{"compound": "one adsorbed Sb atom on an Os(0001) substrate", "method": "GGA-PBEsol", "remark": "not checked against measurements", "adsorption energy from the free atom (negative if bound) [eV]": -4.987}
{"compound": "non-crystalline Ga-Zn oxide of metal composition Ga:Zn = 1:2", "system": "Zn atom (bonded to 4 O; 3.45 Å from the defect) at an O vacancy holding two H (charge +2; as one H on metal and a hydroxyl; the missing O was bonded to 4 Zn; nearest metals Zn at 1.8 Å, Zn at 1.9 Å, Zn at 2.1 Å, Zn at 2.4 Å and Zn at 3.4 Å)", "method": "r²SCAN", "remark": "not checked against measurements; a learned potential made the glass; without the cell's charged background, about 0.2 eV higher per unit of positive charge; with the core hole its sign may differ", "initial-state Zn 1s binding-energy shift (relative to its element's mean in the defect-free film) [eV]": 0.28, "initial-state Zn 1s binding-energy shift (relative to the same atom without the defect) [eV]": 0.37}
{"compound": "non-crystalline In-Zn oxide of metal composition In:Zn = 2:1", "system": "In atom (bonded to 5 O at 2.12 to 2.25 Å), defect-free, quenched sample 4", "method": "HSE06 on r2SCAN geometries", "remark": "such values missed their lab check, which had only other elements; a learned potential made the glass", "quadrupole coupling C_Q of ¹¹⁵In [MHz]": 201}
{"compound": "gas-phase oxidative addition of H2S to Rh(Me-amd)(CO) to give RhH(Me-amd)(SH)(CO)", "system": "Me-amd: N,N'-dimethylacetamidinate", "method": "ωB97X-D3(BJ)", "reaction entropy at 298 K and 1 bar [J/(mol K)]": -155.2, "zero-point contribution to the reaction enthalpy [kJ/mol]": 7.8}
{"compound": "N replacing O near the interface of an amorphous HfO2 layer on amorphous In3GaZn2O8", "system": "6.4 Å into the amorphous In3GaZn2O8 from interface 1, at a site bonded to 1 Ga + 2 In + 1 Zn", "method": "HSE", "remark": "one site in one model; the glass itself may hold the carrier; includes a wider rearrangement of the stack; not converged with the cell's size; its depth differs with its charge; this method missed its lab check", "transition level above valence band of amorphous In3GaZn2O8 (+4/+2) [eV]": 1.34, "transition level below conduction band of amorphous In3GaZn2O8 (+4/+2) [eV]": 0.92, "transition level above valence band of amorphous HfO2 (+4/+2) [eV]": 1.50, "transition level below conduction band of amorphous HfO2 (+4/+2) [eV]": 4.05}
{"compound": "Ru(0001), with a full layer of H in fcc hollows", "system": "recoil ejection of RuH from the surface, kick along the outward normal to the group RuH as a whole with ligands that it shared with its neighbours, which has 9 Ru-Ru, 2 Ru-H and 2 H-Ru bonds to the surface and whose Ru lies 1.04 Å below the highest atom, 1.01 nm² cell at 0 K, one trajectory after a recoil of 8.631 eV, the departing fragment being the kicked atoms with any ligands that hung on them, less any that have broken away", "method": "r2SCAN molecular dynamics", "greatest force pulling the departing fragment back [eV/Å]": 3.08, "rise of the departing fragment at the greatest force [Å]": 2.32}
{"compound": "clean (-111)-oriented monoclinic HfO2 surface", "system": "O atom (in C3H9OSi; bonded to Si, and to Hf of the surface) of reacted SiMe3(OH) (split into C3H9OSi (on Hf) and H (on O)), coverage 0.76 per nm²", "method": "PBEsol ΔSCF on r2SCAN+rVV10 geometries", "remark": "its lab check passed, but had no case like this; other products may be lower", "core-level O 1s binding energy (from the vacuum level of the adsorbate-free surface, calibrated to one measured line) [eV]": 535.34, "core-level O 1s binding-energy shift (relative to the substrate's own line) [eV]": -0.32}
{"compound": "cobalt disilicide", "space_group": "Fm-3m, No. 225", "system": "lanthanum impurity atoms dissolved, rich limits set by the pure elements or spontaneous vacancies, ignoring other compounds", "method": "PBEsol on r2SCAN geometries", "remark": "the same calculation in r2SCAN missed its lab check; this route is in doubt", "equilibrium activation energy of diffusion by Si vacancies, from its most stable site (Co-rich) [eV]": 1.32, "equilibrium activation energy of diffusion by Si vacancies, from its most stable site (Si-rich) [eV]": 2.19}
{"compound": "non-crystalline In-Ga oxide of metal composition In:Ga = 1:5", "system": "Ga atom (bonded to 4 O; 3.30 Å from the defect) at an O vacancy (charge +2; the missing O was bonded to 1 In and 2 Ga; nearest metals Ga at 1.9 Å, In at 2.2 Å, Ga at 2.3 Å, Ga at 3.2 Å and Ga at 3.3 Å)", "method": "HSE06 on r2SCAN geometries", "remark": "such values missed their lab check; a learned potential made the glass", "quadrupole coupling C_Q of ⁷¹Ga [MHz]": 11.7}
{"compound": "H-covered Ge(111) with one adatom bound to each topmost Ge", "system": "etch step (*Ge)SiF3 + H2O(g) → *GeH + SiF3(OH)(g) (H2O breaking the last Si-Ge back bond), 1.25 nm² cell", "method": "rev-vdW-DF2//r2SCAN+rVV10", "remark": "not checked against measurements", "adsorption energy before reaction (negative if bound) [eV]": -0.17, "reaction energy (from the separated reactants to the separated products) [eV]": -0.60, "reaction energy (from the separated reactants to the adsorbed products, before desorption) [eV]": -0.83, "desorption energy of the gaseous product [eV]": 0.23}
{"compound": "NiSi", "space_group": "Pnma", "system": "C migration by the interstitial mechanism, at the highest saddle for diffusion in three dimensions, C next to 3 Si and 3 Ni", "method": "r²SCAN", "vibrational energy ħω of C in the fixed host (lower of two modes across the path) [meV]": 56, "vibrational energy ħω of C in the fixed host (higher of two modes across the path) [meV]": 87}
{"compound": "non-crystalline Ga-Zn oxide of metal composition Ga:Zn = 5:1", "system": "O atom (neighbours Ga at 1.88 Å (which has 5 O), Zn at 1.91 Å (4 O), Ga at 2.01 Å (5 O)), defect-free, quenched sample 3", "method": "r²SCAN", "remark": "not checked against measurements; a learned potential made the glass", "initial-state O 1s binding-energy shift (relative to its element's mean in the defect-free film) [eV]": -0.64}
{"compound": "the reaction Mo(N(CH3)2)4* → Mo(N(CH3)2)3* + N(CH3)2* on Si-terminated tetragonal MoSi2(112) precovered with 4.8 CH3 per nm²", "system": "1.65 nm² cell", "method": "RPBE//rev-vdW-DF2", "remark": "the surface itself rearranges; the layer rearranges into a higher form than its reference, and a lower one may exist; DFT didn't follow the whole path; the reactant is unbound in this method, so this means little", "activation barrier from the adsorbed reactant [eV]": 5.14}
{"compound": "4H-silicon carbide", "space_group": "P63mc, No. 186", "system": "complex of a substitutional O impurity at the C site and a substitutional S impurity at the C site (O(C)–S(C)), 4H polytype, charge +1, spin 1/2, on the hexagonal site of C and the hexagonal site of C, about C1 symmetry, nucleus: Si with 3 C at 1.83 to 1.85 Å and 1 S at 2.17 Å, 4.55 Å from the atom with the most spin", "method": "r2SCAN on HSE06 geometries", "remark": "probably depends on the cell's size; sensitive to the k-mesh; rough, as it's sensitive to the k-mesh; the isotropic part lacks core polarization", "isotropic ²⁹Si hyperfine coupling a [MHz]": -50.0, "axial ²⁹Si hyperfine coupling b (A∥ = a + 2b) [MHz]": -1.04}
{"compound": "P-4m2 GaAlAs2 doped with 1.4×10²¹ cm⁻³ Be (12.5% of the Ga sites)", "system": "ordered alloy, periodic array of neutral dopants, at the undoped r2SCAN lattice, no spin-orbit coupling", "method": "TASK on r2SCAN geometries", "remark": "not checked against measurements", "Fermi level below the valence band edge (undoped host with as many holes in jellium) [eV]": 0.294}
{"compound": "non-crystalline In-Zn oxide of metal composition In:Zn = 1:5", "system": "O atom (of a hydroxyl; neighbours Zn at 1.97 Å (which has 4 O), Zn at 2.01 Å (4 O), Zn at 2.02 Å (4 O); H at 1.032 Å; 1.03 Å from the defect) at interstitial H (charge +1; as a hydroxyl; nearest metals Zn at 2.3 Å, Zn at 2.3 Å, Zn at 2.6 Å, Zn at 2.6 Å and Zn at 2.7 Å)", "method": "HSE06 ΔSCF on r2SCAN geometries", "remark": "a learned potential made the glass; without the cell's charged background, about 0.2 eV higher per unit of positive charge", "core-level O 1s binding-energy shift (relative to its element's mean in the defect-free film) [eV]": 1.02}